DFT results

[DFT-PBEsol] In3GaTeSeS2 [Pm] (remark: doubtful: it relaxed to a cell whose proportions differ from the given one's by over 8%): direction-averaged optical dielectric constant = 14.00, long-wavelength index of refraction (isotropic average) = 3.742
[r²SCAN+D3(BJ)-ATM] LuCuO2 [R-3m]: static dielectric constant ε_0 = 10.4
[DFT-r2SCAN] Ag8Al [I4/mmm], +3% biaxial strain in the (110) plane, other dimensions held (remark: without LO-TO splitting): highest optical phonon frequency at Γ = 169 cm-1
[r²SCAN+D3(BJ)-ATM] Zn4TeSe3 [P-43m]: electron effective mass m* = 0.13 m_e